Calculated properties

We ran PET-OMAD-S (machine-learned potential) on AlGa₃SbAs₃ (space group Cm, no. 8) and found that its lowest Γ-point phonon frequency excluding acoustic modes (imaginary reported as negative) is 53.86 cm-1.
We ran PBEsol on CoMoSi (space group F-43m, no. 216) and found that its lowest Γ-point phonon frequency excluding acoustic modes (imaginary reported as negative) is 274.5 cm-1.
When Al₂Ga₂PSb₃ (space group P-4m2, no. 115) (on the lattice of Ga2Al2AsSb3) is calculated with MACE-MPA-0 (machine-learned potential), the lowest Γ-point phonon frequency excluding acoustic modes (imaginary reported as negative) is 57.93 cm-1.
When Al₅BSb₆ (space group P3m1, no. 156) is calculated with MACE-MPA-0 (machine-learned potential), the lowest Γ-point phonon frequency excluding acoustic modes (imaginary reported as negative) is 32.00 cm-1.
We ran SevenNet-l3i5 (machine-learned potential) on B2 RuTi (space group Pm-3m, no. 221) (-0.8% biaxial strain in the (110) plane) and found that its lowest Γ-point phonon frequency excluding acoustic modes (imaginary reported as negative) is 146.9 cm-1.
We ran PBE on a sheet of InGaS2 and found that its lowest Γ-point phonon frequency excluding acoustic modes (imaginary reported as negative) is 54.05 cm-1.
When Al₂CuNi (space group P4/mmm, no. 123) is calculated with PBE, the lowest Γ-point phonon frequency excluding acoustic modes (imaginary reported as negative) is 144.2 cm-1.
We ran PBE+D3(BJ) on tetragonal SnO (-2.25% biaxial strain in the (001) plane, other dimensions held) and found that its lowest Γ-point phonon frequency excluding acoustic modes (imaginary reported as negative) is 116.1 cm-1.